crystal	space group	system	theory	median mean free path (MFP) of heat-conducting phonons [nm]	thermal-conductivity-weighted median phonon group velocity [km/s]	median lifetime of heat-carrying phonons [ps]
MnInCrS₄	#74	at 600 K	r2SCAN meta-GGA	67	2.8	21
Ti₂Ni₂GaSb	#122	at 600 K	r2SCAN meta-GGA	33	3.2	9.3
CoO₂	#12	at 300 K	r²SCAN+U+rVV10	110	5.2	17
Co₂MnSe₄	#227	at 300 K	r2SCAN meta-GGA	100	2.4	42
BaPt2P3	P21/c	at 600 K	r2SCAN meta-GGA	7.4	1.8	4.5
ThTe₂I₂	#12	at 300 K	r²SCAN+rVV10	26	1.2	20
CuFeAlO₄	#4	at 600 K	r²SCAN+U	30	4.1	5.4
ZnNi₂F₆	#136	at 300 K	r²SCAN+U	22	2.9	6.7